First-principles data

beta-Si$_3$N$_4$, Ge replacing N, on N bonded to 3 Si at 1.74 Å on average, magnetization 1 μB per cell at charge 0 and 0 μB per cell at charge -1, not the lowest-energy form at charge 0 / HISS (remark: one charge is never the lowest (negative U); it has rearranged away from the named sites; one vibration describes it poorly; from an extrapolated curve; such barriers missed their lab check, and real ones can be far lower) / classical electron-capture energy barrier from the crossing of the configuration-coordinate curves, initial charge 0 2.08 eV / ΔE$_b$ for hole capture, q = -1 (classical, from potential energy curves along the configuration coordinate) 1.45 eV
4H-SiC, Ag replacing Si, hexagonal Si site, spin moment 3 μB in charge state 0 and 2 μB in charge state -1 / r2SCAN (remark: the spin is unsure; from an extrapolated curve; such barriers missed their lab check, and real ones can be far lower) / classical electron-capture energy barrier from the crossing of the configuration-coordinate curves, initial charge 0 1.38 eV
wurtzite AlN (P6$_3$mc), Zn replacing Al, M$_{tot}$ = 1 μ_B at q = 0, M$_{tot}$ = 0 μ_B at q = -1 / r2SCAN (remark: from an extrapolated curve; such barriers missed their lab check, and real ones can be far lower) / ΔE$_b$ for hole capture, q = -1 (classical, from potential energy curves along the configuration coordinate) 0.02 eV
monoclinic HfO2 (P21/c), interstitial H next to interstitial N, net spin 0 μB at charge +2 and 1 μB at charge +1, in a metastable form at charge +1 / HISS (remark: one charge is never the lowest (negative U); from an extrapolated curve; such barriers missed their lab check, and real ones can be far lower) / classical electron-capture energy barrier from the crossing of the configuration-coordinate curves, initial charge +2 0.01 eV / ΔE$_b$ for e⁻ capture (Marcus), initial charge state +2 0.02 eV
InGaZnO$_4$ (P2/m), Ag replacing Ga, ordered cation arrangement, net magnetization 1 μB (q = -1), 0 μB (q = -2) / HISS (remark: such barriers missed their lab check, and real ones can be far lower) / classical electron-capture energy barrier from the crossing of the configuration-coordinate curves, initial charge -1 0.03 eV / ΔE$_b$ for e⁻ capture (Marcus), initial charge state -1 0.04 eV / ΔE$_b$ for hole capture, q = -2 (classical, from potential energy curves along the configuration coordinate) 0.75 eV / Marcus activation energy for hole capture by the defect in charge state -2 0.61 eV
α-quartz SiO2 (P3221), vacancy of O next to a vacancy of Si, net spin 0 μB at charge +2 and 1 μB at charge +1, in a metastable form at charge +2 / HISS (remark: a lower electronic state was found; it has rearranged away from the named sites; one charge is never the lowest (negative U); an unsure charge correction; the carrier changes its orbital on the way; one vibration describes it poorly; from an extrapolated curve; such barriers missed their lab check, and real ones can be far lower) / ΔE$_b$ for hole capture, q = +1 (classical, from potential energy curves along the configuration coordinate) 1.38 eV / Marcus activation energy for hole capture by the defect in charge state +1 0.38 eV
β-Ga$_2$O$_3$, As replacing O, on O bonded to 3 Ga at 1.87 Å on average, magnetization 1 μB per cell at charge +2 and 0 μB per cell at charge +1, not the lowest-energy form at charge +2 / HSE06 (remark: one charge is never the lowest (negative U); the carrier changes its orbital on the way; the host also self-traps holes; from an extrapolated curve; such barriers missed their lab check, and real ones can be far lower) / ΔE$_b$ for hole capture, q = +1 (classical, from potential energy curves along the configuration coordinate) 0.01 eV
monoclinic ZrO2 (P21/c), vacancy of O, on the O site with 4 Zr neighbours at a mean 2.21 Å, net spin 1 μB at charge +1 and 0 μB at charge 0, in a metastable form at charge +1 / DD-r2SCAN (remark: such barriers missed their lab check, and real ones can be far lower) / classical electron-capture energy barrier from the crossing of the configuration-coordinate curves, initial charge +1 0.31 eV / ΔE$_b$ for e⁻ capture (Marcus), initial charge state +1 0.28 eV
wurtzite GaN (P6$_3$mc), complex formed by Sc replacing Ga and the N vacancy, M$_{tot}$ = 1 μ_B at q = +2, M$_{tot}$ = 0 μ_B at q = +1 / r2SCAN (remark: one charge would lose its carrier to a band; such barriers missed their lab check, and real ones can be far lower) / classical electron-capture energy barrier from the crossing of the configuration-coordinate curves, initial charge +2 0.88 eV / ΔE$_b$ for hole capture, q = +1 (classical, from potential energy curves along the configuration coordinate) 0.25 eV
α-Al2O3 (R-3c), P on O's site, net spin 1 μB at charge 0 and 0 μB at charge -1 / DD-r2SCAN (remark: such barriers missed their lab check, and real ones can be far lower) / classical electron-capture energy barrier from the crossing of the configuration-coordinate curves, initial charge 0 2.33 eV / ΔE$_b$ for e⁻ capture (Marcus), initial charge state 0 2.34 eV
wurtzite ZnO, N replacing O, M$_{tot}$ = 1 μ_B at q = 0, M$_{tot}$ = 0 μ_B at q = -1 / HISS (remark: this level is far from its measurements; from an extrapolated curve; such barriers missed their lab check, and real ones can be far lower) / ΔE$_b$ for hole capture, q = -1 (classical, from potential energy curves along the configuration coordinate) 0.54 eV
diamond cubic Si (Fd-3m), interstitial Sc, net spin 0 μB at charge +3 and 1 μB at charge +2 / DD-r2SCAN (remark: such barriers missed their lab check, and real ones can be far lower) / ΔE$_b$ for hole capture, q = +2 (classical, from potential energy curves along the configuration coordinate) 0.00 eV / Marcus activation energy for hole capture by the defect in charge state +2 0.00 eV
bixbyite In$_2$O$_3$ (Ia-3), In vacancy, In site, CN = 6 (O), d$_{avg}$ = 2.19 Å, M = 2 μB (q = +1), 1 μB (q = 0) / DD-r2SCAN (remark: the same atoms are lower as another defect; such barriers missed their lab check, and real ones can be far lower) / classical electron-capture energy barrier from the crossing of the configuration-coordinate curves, initial charge +1 0.19 eV / ΔE$_b$ for e⁻ capture (Marcus), initial charge state +1 0.22 eV
zinc blende Si$_{0.5}$Ge$_{0.5}$ (F-43m), vanadium interstitial defect, ordered alloy, total magnetic moment 2 μB for q = +1 and 1 μB for q = 0, metastable configuration for q = +1 / DD-r2SCAN (remark: the spin is unsure; from an extrapolated curve; such barriers missed their lab check, and real ones can be far lower) / classical electron-capture energy barrier from the crossing of the configuration-coordinate curves, initial charge +1 0.12 eV / ΔE$_b$ for hole capture, q = 0 (classical, from potential energy curves along the configuration coordinate) 1.81 eV